According to TASK on r2SCAN geometries, hexagonal wurtzite CdSe (P6₃mc) containing 2.4×10²⁰ In per cm³ on Cd sites, 1.39% of them (periodically arranged neutral impurities, cell dimensions from r2SCAN+rVV10 for the undoped crystal, no spin-orbit interaction) (remark: the same calculation in HSE06 missed its lab check) has a Burstein–Moss shift ΔE_BM (undoped host, rigid bands, same electron concentration) of 0.776 eV, a m*_e,opt of the undoped host in the RBA at matched carrier density of 0.275 m0 and a rigid-band unscreened plasma energy of the pristine host at equal electron density of 1.11 eV.

According to TASK on r2SCAN geometries, MgZnO2:Zr (Pmc2₁, No. 26) with Zr substituting for 3.12% of the Mg (6.6×10²⁰ cm⁻³) (ordered alloy, neutral dopants in a periodic supercell, undoped r2SCAN lattice parameters, without SOC) (remark: the same calculation in HSE06 missed its lab check) has a Burstein–Moss shift ΔE_BM (undoped host, rigid bands, same electron concentration) of 1.032 eV, a m*_e,opt of the undoped host in the RBA at matched carrier density of 0.515 m0 and a rigid-band unscreened plasma energy of the pristine host at equal electron density of 1.88 eV.

At the TASK on r2SCAN geometries level, heavily doped InGaZnO4 (R3m) in which 1.4×10²¹ boron atoms per cm³ replace 11.1% of the zinc atoms (host crystal with unmixed Ga and Zn layers at its undoped r2SCAN lattice constants, regularly spaced neutral dopants on sites with mirror symmetry only, without spin-orbit effects) (remark: the same calculation in HSE06 missed its lab check; another form is close in energy, and other methods may prefer it) shows a Burstein–Moss shift ΔE_BM (undoped host, rigid bands, same electron concentration) of 1.265 eV, a m*_e,opt of the undoped host in the RBA at matched carrier density of 0.476 m0 and a rigid-band unscreened plasma energy of the pristine host at equal electron density of 1.99 eV.

At the HSE06 on r2SCAN geometries level, GaAlAs2:Si (P-4m2, 12.5% of Al sites, [Si] = 1.4×10²¹ cm⁻³) (ordered alloy, neutral dopants in a periodic supercell, undoped r2SCAN lattice parameters, without SOC) (remark: this method missed its lab check; the sampled k-points may miss some valleys) shows an absorption-edge blueshift for the pristine host with as many added electrons and a uniform compensating background of 0.457 eV, a m*_e,opt of the undoped host at matched carrier density with jellium compensation of 0.354 m0 and an unscreened free-carrier plasma energy of the undoped crystal with as many electrons and a uniform neutralising background of 2.31 eV.

According to LAK on r2SCAN geometries, chlorine-doped ZnSe (F-43m) with a dopant concentration of 6.9×10²⁰ atoms/cm³ (3.12% of the selenium replaced) (without spin-orbit coupling, periodic arrangement of neutral dopant atoms, undoped bulk r2SCAN cell dimensions) (remark: the same calculation in HSE06 missed its lab check) has a Burstein–Moss shift ΔE_BM (undoped host, rigid bands, same electron concentration) of 1.198 eV, a m*_e,opt of the undoped host in the RBA at matched carrier density of 0.399 m0 and a rigid-band unscreened plasma energy of the pristine host at equal electron density of 1.54 eV.

According to LAK on r2SCAN geometries, bromine-doped ZnSe (F-43m) with a dopant concentration of 3.4×10²⁰ atoms/cm³ (1.56% of the selenium replaced) (without spin-orbit coupling, periodic arrangement of neutral dopant atoms, undoped bulk r2SCAN cell dimensions) (remark: the same calculation in HSE06 missed its lab check) has a Burstein–Moss shift ΔE_BM (undoped host, rigid bands, same electron concentration) of 0.876 eV, a m*_e,opt of the undoped host in the RBA at matched carrier density of 0.312 m0 and a rigid-band unscreened plasma energy of the pristine host at equal electron density of 1.23 eV.

At the r2SCAN level, selenium-doped InSb (F-43m) with a dopant concentration of 2.3×10²⁰ atoms/cm³ (1.56% of the antimony replaced) (periodically arranged neutral impurities, cell dimensions from r2SCAN+rVV10 for the undoped crystal, no spin-orbit interaction) (remark: the same calculation in HSE06 missed its lab check; the sampled k-points may miss some valleys) shows an absorption-edge blueshift for the pristine host with as many added electrons and a uniform compensating background of 0.886 eV, a m*_e,opt of the undoped host at matched carrier density with jellium compensation of 0.160 m0 and an unscreened free-carrier plasma energy of the undoped crystal with as many electrons and a uniform neutralising background of 1.39 eV.

At the TASK on r2SCAN geometries level, Mo-doped In2O3 (Ia-3, 4.8×10²⁰ cm⁻³, 1.56% of In sites substituted) (ordered array of neutral impurities, 6 nearest-neighbor O, pure host's r2SCAN lattice, local symmetry -3, spin-orbit coupling neglected) (remark: the same calculation in HSE06 missed its lab check; another form is close in energy, and other methods may prefer it; dopant states pin the Fermi level, so the carrier count is an estimate) shows a Burstein–Moss shift ΔE_BM (undoped host, rigid bands, same electron concentration) of 0.174 eV, a m*_e,opt of the undoped host in the RBA at matched carrier density of 0.267 m0 and a rigid-band unscreened plasma energy of the pristine host at equal electron density of 0.471 eV.

According to TASK on r2SCAN geometries, ZnTe (F-43m) with P on 3.12% of the Te sites (5.6×10²⁰ cm⁻³) (periodic array of neutral dopants, at the undoped r2SCAN+rVV10 lattice, no spin-orbit coupling) (remark: the same calculation in HSE06 missed its lab check) has a rigid-band blue shift of the absorption edge of the undoped host at the same hole density of 0.281 eV, a rigid-band m*_opt of the dopant-free host at matched hole concentration of 0.518 m0 and an unscreened plasmon energy of the undoped host at matched hole density in the rigid-band approximation (RBA) of 1.22 eV.

According to LAK on r2SCAN geometries, MgZnO2, Pmc2₁ phase, with 12.5% of Mg replaced by Nb (2.6 × 10^21 cm^-3) (ordered alloy, neutral dopants in a periodic supercell, undoped r2SCAN lattice parameters, without SOC) (remark: the same calculation in HSE06 missed its lab check) has a Burstein–Moss shift ΔE_BM (undoped host, rigid bands, same electron concentration) of 1.577 eV, a m*_e,opt of the undoped host in the RBA at matched carrier density of 0.596 m0 and a rigid-band unscreened plasma energy of the pristine host at equal electron density of 2.47 eV.

According to HSE06 on r2SCAN geometries, GaSb (space group F-43m) doped with Si to 1.1×10²¹ cm⁻³ (6.25% substitution of Sb) (periodically arranged neutral impurities, cell dimensions from r2SCAN+rVV10 for the undoped crystal, no spin-orbit interaction) (remark: this method missed its lab check) has an upward shift of the absorption onset energy of 0.661 eV, a hole conductivity effective mass of 0.351 m0 and a Drude plasma frequency of 2.08 eV.

At the LAK on r2SCAN geometries level, aluminum-doped CdTe (F-43m) with a dopant concentration of 4.5×10²⁰ atoms/cm³ (3.12% of the cadmium replaced) (periodically arranged neutral impurities, cell dimensions from r2SCAN+rVV10 for the undoped crystal, no spin-orbit interaction) (remark: the same calculation in HSE06 missed its lab check) shows a Burstein–Moss shift ΔE_BM (undoped host, rigid bands, same electron concentration) of 1.079 eV, a m*_e,opt of the undoped host in the RBA at matched carrier density of 0.356 m0 and a rigid-band unscreened plasma energy of the pristine host at equal electron density of 1.32 eV.

According to r2SCAN, GaAlAs2:Si (P-4m2, 6.25% of As sites, [Si] = 1.4×10²¹ cm⁻³) (ordered alloy, neutral dopants in a periodic supercell, undoped r2SCAN lattice parameters, without SOC) (remark: the same calculation in HSE06 missed its lab check) has an upward shift of the absorption onset energy of 0.288 eV, a hole conductivity effective mass of 0.502 m0 and a Drude plasma frequency of 1.94 eV.

According to LAK on r2SCAN geometries, sulfur-doped GaSb (F-43m) with a dopant concentration of 5.5×10²⁰ atoms/cm³ (3.12% of the antimony replaced) (periodically arranged neutral impurities, cell dimensions from r2SCAN+rVV10 for the undoped crystal, no spin-orbit interaction) (remark: the same calculation in HSE06 missed its lab check; the sampled k-points may miss some valleys) has an absorption-edge blueshift for the pristine host with as many added electrons and a uniform compensating background of 0.494 eV, a m*_e,opt of the undoped host at matched carrier density with jellium compensation of 0.178 m0 and an unscreened free-carrier plasma energy of the undoped crystal with as many electrons and a uniform neutralising background of 2.06 eV.

At the LAK on r2SCAN geometries level, InSb (F-43m) with S on 1.56% of the Sb sites (2.3×10²⁰ cm⁻³) (periodic array of neutral dopants, at the undoped r2SCAN+rVV10 lattice, no spin-orbit coupling) (remark: the same calculation in HSE06 missed its lab check; the sampled k-points may miss some valleys) shows an absorption-edge blueshift for the pristine host with as many added electrons and a uniform compensating background of 0.806 eV, a m*_e,opt of the undoped host at matched carrier density with jellium compensation of 0.165 m0 and an unscreened free-carrier plasma energy of the undoped crystal with as many electrons and a uniform neutralising background of 1.37 eV.

At the r2SCAN level, MgZnO2, Pmc2₁ phase, with 12.5% of Zn replaced by Ga (2.6 × 10^21 cm^-3) (ordered alloy, neutral dopants in a periodic supercell, undoped r2SCAN lattice parameters, without SOC) (remark: the same calculation in HSE06 missed its lab check) shows a Burstein–Moss shift ΔE_BM (undoped host, rigid bands, same electron concentration) of 1.588 eV, a m*_e,opt of the undoped host in the RBA at matched carrier density of 0.601 m0 and a rigid-band unscreened plasma energy of the pristine host at equal electron density of 2.46 eV.

At the HSE06 on r2SCAN geometries level, tin-doped GaAs (F-43m) with a dopant concentration of 6.9×10²⁰ atoms/cm³ (3.12% of the arsenic replaced) (without spin-orbit coupling, periodic arrangement of neutral dopant atoms, undoped bulk r2SCAN cell dimensions) (remark: this method missed its lab check) shows a rigid-band blue shift of the absorption edge of the undoped host at the same hole density of 0.437 eV, a rigid-band m*_opt of the dopant-free host at matched hole concentration of 0.403 m0 and an unscreened plasmon energy of the undoped host at matched hole density in the rigid-band approximation (RBA) of 1.53 eV.

At the TASK on r2SCAN geometries level, Zn2SnO4 (P4122) doped with 3.1×10^21 cm^-3 W on Zn sites (12.5% substitution) (ordered array of neutral impurities, 6 nearest-neighbor O, pure host's r2SCAN lattice, local symmetry 2, spin-orbit coupling neglected) (remark: the same calculation in HSE06 missed its lab check) shows a Burstein–Moss shift ΔE_BM (undoped host, rigid bands, same electron concentration) of 1.800 eV, a m*_e,opt of the undoped host in the RBA at matched carrier density of 0.619 m0 and a rigid-band unscreened plasma energy of the pristine host at equal electron density of 2.62 eV.

At the LAK on r2SCAN+rVV10 geometries level, γ-InSe (R3m) with Br on 3.12% of the Se sites (5.3×10²⁰ cm⁻³) (bulk layered crystal, periodic array of neutral dopants, site beside 3 In (in its layer's upper half, along z), at the undoped r2SCAN+rVV10 lattice, site symmetry 3m, no spin-orbit coupling) (remark: the same calculation in HSE06 missed its lab check; another form is close in energy, and other methods may prefer it) shows a Burstein–Moss shift ΔE_BM (undoped host, rigid bands, same electron concentration) of 0.749 eV, a m*_e,opt of the undoped host in the RBA at matched carrier density of 0.353 m0 and a rigid-band unscreened plasma energy of the pristine host at equal electron density of 1.44 eV.

At the r2SCAN level, CdS:Ga (wurtzite, P63mc) with Ga_Cd on 6.25% of the Cd sublattice, 1.2×10²¹ cm⁻³ (periodically arranged neutral impurities, cell dimensions from r2SCAN+rVV10 for the undoped crystal, no spin-orbit interaction) (remark: the same calculation in HSE06 missed its lab check) shows a Burstein–Moss shift ΔE_BM (undoped host, rigid bands, same electron concentration) of 1.576 eV, a m*_e,opt of the undoped host in the RBA at matched carrier density of 0.508 m0 and a rigid-band unscreened plasma energy of the pristine host at equal electron density of 1.84 eV.

According to TASK on r2SCAN geometries, ZnO (P63mc) with B on 1.39% of the Zn sites (5.9×10²⁰ cm⁻³) (periodic array of neutral dopants, at the undoped r2SCAN lattice, no spin-orbit coupling) (remark: the same calculation in HSE06 missed its lab check) has a Burstein–Moss shift ΔE_BM (undoped host, rigid bands, same electron concentration) of 0.882 eV, a m*_e,opt of the undoped host in the RBA at matched carrier density of 0.398 m0 and a rigid-band unscreened plasma energy of the pristine host at equal electron density of 1.43 eV.

According to LAK on r2SCAN geometries, ZnO (P63mc) with Ge on 2.78% of the Zn sites (1.2×10²¹ cm⁻³) (periodic array of neutral dopants, at the undoped r2SCAN lattice, site symmetry 3m, no spin-orbit coupling) (remark: the same calculation in HSE06 missed its lab check; another form is close in energy, and other methods may prefer it) has a Burstein–Moss shift ΔE_BM (undoped host, rigid bands, same electron concentration) of 1.856 eV, a m*_e,opt of the undoped host in the RBA at matched carrier density of 0.561 m0 and a rigid-band unscreened plasma energy of the pristine host at equal electron density of 2.40 eV.

According to r2SCAN, iodine-doped ZnTe (F-43m) with a dopant concentration of 5.6×10²⁰ atoms/cm³ (3.12% of the tellurium replaced) (periodically arranged neutral impurities, cell dimensions from r2SCAN+rVV10 for the undoped crystal, no spin-orbit interaction) (remark: the same calculation in HSE06 missed its lab check) has a Burstein–Moss shift ΔE_BM (undoped host, rigid bands, same electron concentration) of 0.631 eV, a m*_e,opt of the undoped host in the RBA at matched carrier density of 0.251 m0 and a rigid-band unscreened plasma energy of the pristine host at equal electron density of 1.75 eV.

At the r2SCAN level, InGaZnO4:Tl (R3m) at a doping concentration of 7.7×10²⁰ cm⁻³ (6.25% of Zn replaced) (gallium and zinc occupying different crystal layers, neutral dopant superlattice, r2SCAN cell parameters of the undoped host, SOC excluded) (remark: the same calculation in HSE06 missed its lab check) shows a Burstein–Moss shift ΔE_BM (undoped host, rigid bands, same electron concentration) of 1.005 eV, a m*_e,opt of the undoped host in the RBA at matched carrier density of 0.391 m0 and a rigid-band unscreened plasma energy of the pristine host at equal electron density of 1.64 eV.

According to LAK on r2SCAN geometries, silicon-doped InSb (F-43m) with a dopant concentration of 2.3×10²⁰ atoms/cm³ (1.56% of the antimony replaced) (periodically arranged neutral impurities, cell dimensions from r2SCAN+rVV10 for the undoped crystal, no spin-orbit interaction) (remark: the same calculation in HSE06 missed its lab check) has an upward shift of the absorption onset energy of 0.265 eV, a hole conductivity effective mass of 0.374 m0 and a Drude plasma frequency of 0.912 eV.

According to r2SCAN on r2SCAN+rVV10 geometries, γ-InSe (R3m) with 6.25 at.% of the Se sublattice occupied by As (1.1×10^21 cm^-3) (bulk, supercell with neutral dopants, site next to 3 In in the lower (−z) half-layer, fixed undoped r2SCAN+rVV10 lattice, Wyckoff site symmetry 3m, spin-orbit coupling omitted) (remark: the same calculation in HSE06 missed its lab check; another form is close in energy, and other methods may prefer it) has an upward shift of the absorption onset energy of 0.626 eV.